V3Mo2Ru in Cmmm, (010) surface, 6.4 Å film
functional: DFT (r2SCAN)
DOS within ~0.2 eV of E$_F$: 0.988 states/eV per atom